Sb(OEt)3 adsorbed on bare Cu(111) (molecularly adsorbed at 0.67 per nm²) was studied in rev-vdW-DF2 (remark: the same calculation in r2SCAN+rVV10 missed its lab check; partly dissociated, with a bond stretched by over 18%), where its E<sub>ads</sub> (negative for stable adsorption) equals -1.71 eV.
SiClN(C(CH<sub>3</sub>)(NCH(CH<sub>3</sub>)<sub>2</sub>))(CH(CH<sub>3</sub>)<sub>2</sub>)* → iPr-amd* + SiCl* on the Ni/Si-terminated NiSi(111) surface (iPr-amd: N,N'-diisopropylacetamidinate) was studied in harmonic transition-state theory on RPBE//rev-vdW-DF2 (remark: the surface itself rearranges), where its log10 of the forward rate coefficient in s⁻¹ at 200 °C equals 6.3, its log10 of the forward rate coefficient in s⁻¹ at 300 °C equals 7.7 and its log10 of the forward rate coefficient in s⁻¹ at 400 °C equals 8.7.
Within r2SCAN-D4//ωB97X-D3(BJ), the oxidative addition reaction Co(CO)<sub>2</sub>(NO) + H<sub>2</sub>O → CoH(OH)(CO)<sub>2</sub>(NO) in the gas phase (remark: the same calculation in ωB97M-V missed its lab check on activation energies; spin-contaminated) is found to have an enthalpy of activation at 298 K (singlet pathway, from separated reactants) of 99.7 kJ mol⁻¹.
W substituting for Si at the coincidence interface of tetragonal WSi2(110) with Ta-terminated WC-type TaN(0001) (one antisite atom per 0.71 nm², matched at 4:9 surface cells, rotated by 0.2°, TaN strained by 3.1% and 2.3%) was studied in r2SCAN (remark: this method missed its lab check; an idealized interface, with no sites tried inside the TaN; the host has moments that may be an artifact; the conductor would break within itself first), where its Rice–Wang cohesion change ΔW<sub>sep</sub> per antisite atom on the TaN fracture surface (negative means embrittling, positive means strengthening) equals 2.12 eV and its antisite-induced change in the work of separation per area, TaN fracture surface equals 0.48 J/m².
A surface Rh atom (bonded to 9 Rh, and to Ru of the adsorbate; level with the adsorbate-free surface's top heavy atom) beside intact adsorbed RuO4 on bare Rh(111) (coverage 1.01 per nm²) was studied in r2SCAN+rVV10 (remark: partly dissociated, with a bond stretched by over 18%; at best metastable, as a reacted form is lower), where its min. Rh-Rh bond distance equals 2.58 Å, its maximum Rh–Rh bond length equals 2.91 Å and its d(Rh–Ru_ads) equals 2.40 Å.
TaCl<sub>5</sub>(g) + 5 AlI<sub>3</sub>(g) → Ta(s) + 5 AlClI<sub>2</sub>(g) + (5/2) I2(g) was studied in CCSD(T) with measured sublimation enthalpies, where its ΔH<sub>rxn</sub>(298 K) equals 3.52 eV.
electron-impact dissociative attachment of MoCl(CO)5 gas forming Mo(CO)5 and Cl⁻ was studied in PBE0-D3(BJ)//ωB97X-D3(BJ) (remark: not checked against measurements), where its thermochemical reaction threshold ΔE(0 K) equals -0.95 eV.
Within ωB97M-V//PBE0-D3(BJ), the gas-phase reaction TeH(iBu) → TeH2 + Me2C=CH2 (remark: not checked against measurements; spin-contaminated) is found to have a one-step activation enthalpy at 298 K of 209.2 kJ mol⁻¹, a G<sub>TS</sub> − G<sub>reactants</sub> at 298 K and 1 bar, single step of 198 kJ mol⁻¹, a G<sub>TS</sub> − G<sub>reactants</sub> at 500 K and 1 bar, single step of 191 kJ mol⁻¹ and a G<sub>TS</sub> − G<sub>reactants</sub> at 700 K and 1 bar, single step of 185 kJ mol⁻¹.
Within rev-vdW-DF2, Cl/RhSi(011) with Si termination (MnP-type, b < a < c setting) (slab cell with a surface area of 1.58 nm²) is found to have a work function at an adsorbate density of 5.1 nm⁻² of 5.99 eV, an average Bader charge per adsorbate at a coverage of 5.1 nm⁻² of -0.70 e, a work function at an adsorbate density of 6.3 nm⁻² of 6.02 eV, an average Bader charge per adsorbate at a coverage of 6.3 nm⁻² of -0.63 e, a work function at an adsorbate density of 7.6 nm⁻² of 6.03 eV and an average Bader charge per adsorbate at a coverage of 7.6 nm⁻² of -0.58 e.
nitrogen vacancy near the interface of (0001)-oriented Al<sub>0.25</sub>Ga<sub>0.75</sub>N with Al<sub>2</sub>O<sub>3</sub> (4.0 Å into Al<sub>0.25</sub>Ga<sub>0.75</sub>N from interface 1, Ga face (0001) of Al<sub>0.25</sub>Ga<sub>0.75</sub>N against Al<sub>2</sub>O<sub>3</sub>, site bonded to 2 Al + 2 Ga) was studied in TASK (remark: one site in one model; shallow levels aren't counted), where its equilibrium trap charge state with the Fermi level at E<sub>v</sub> of Al<sub>0.25</sub>Ga<sub>0.75</sub>N equals 3 e and its q (E<sub>F</sub> at Al<sub>0.25</sub>Ga<sub>0.75</sub>N CBM) equals -1 e.
Within r2SCAN, S substituting for Si at the Σ5 (210)[001] symmetric tilt grain boundary in fluorite NiSi2 (substituting for Si 1.3 Å from the boundary plane, one solute atom per 1.30 nm²) (remark: not checked against measurements; the solute relaxes over 1 Å off that site) is found to have a solute binding energy relative to a substitutional site in bulk NiSi<sub>2</sub>, negative if bound of -1.03 eV.
Within one-shot HSE06 on r2SCAN+rVV10 orbitals and geometries, an unsupported (201) nanosheet comprising 8 cationic layers of antipolar Pbca-ZrO<sub>2</sub> (pristine surface, indexed using lattice parameters 10.1, 5.3 and 5.1 Å) (remark: not checked against measurements) is found to have a surface energy σ (mean of both faces) of 1.4 J/m², an excess energy over the monoclinic bulk crystal (space group P21/c) of 479.6 meV per cation and an energy of the parent bulk crystal relative to the bulk monoclinic (P21/c) phase of 54.5 meV per cation.
the reaction Mo(acac)* → Mo* + acac* on Mo(110) (acac: acetylacetonate) was studied in r2SCAN+rVV10//rev-vdW-DF2 (remark: the same calculation in rev-vdW-DF2 missed its lab check; the barrier may be far too high, as the path may not begin at the reactant's lowest pose), where its intrinsic activation energy of the surface step, from the adsorbed reactant equals 0.56 eV.
Within HSE06 on r2SCAN geometries (VASP), Zn substituting for Ga at the (111) coherent twin boundary in GaAs (space group F-43m, #216) (rotational twin, charge state -1) (remark: not checked against measurements; uncertain by about 0.005 eV from the potential step across the fault) is found to have a dopant segregation energy at the site closest to the fault plane, taken from the side of the polar fault with the lower dopant energy, negative values meaning segregation is favored of 0.002 eV and a dopant segregation energy at the most favorable site near the fault, taken from the side of the polar fault with the lower dopant energy, negative values meaning segregation is favored of 0.000 eV.
Within PBEsol on rescaled r2SCAN geometries (VASP), interstitial Cu at the I3 (T2) stacking fault on (0001) in Ge (space group P63/mmc) (charge +1, relative to its lowest site in the bulk) (remark: not checked against measurements; the reference site may not be converged) is found to have a site energy at 1.7 Å from the fault center with 6 Ge neighbors of 0.050 eV.
Within rev-vdW-DF2//r2SCAN+rVV10, trimethylaluminium adsorbed on a full inhibitor layer of acetic acid (bound by AcOH + OH* → C2H3O2* + H2O; 5.4 per nm²) on amorphous Al2O3 with 7.2 OH per nm² (1.11 nm² cell) (remark: not checked against measurements; one patch of a glass that a learned potential made; the reference layer relaxed to a lower form; the slab has a lower form) is found to have a non-dissociative adsorption energy (negative if bound) of -1.13 eV.